rutile GeO2 (P42/mnm), W on Ge's site, charge +2
functional: DFT-r2SCAN
W displacement from the ideal lattice site: 0.00 Å